Simulation summary

YScLu4Ta2O14 (space group C2/m, No. 12); DFT-r2SCAN; average distance from Y to its 8 nearest neighbors 2.462 Å; average distance from Sc to its 8 nearest neighbors 2.392 Å
SrY2F8 (space group C2/m); DFT-r2SCAN; average distance from Y to its 8 nearest neighbors 2.266 Å
YLuNb2O8 (space group C2, No. 5); DFT-HSE06; average distance from Y to its 8 nearest neighbors 2.351 Å; average distance from Lu to its 8 nearest neighbors 2.332 Å